crystal, case, theory, remark, "energy of the product at the best site found, relative to the separated reactants [eV]"
pristine Ta(110) surface, "reaction SiH4 → SiH3* + H* (dissociative adsorption), 1.23 nm² slab cell", r²SCAN+rVV10, not checked against measurements, -3.33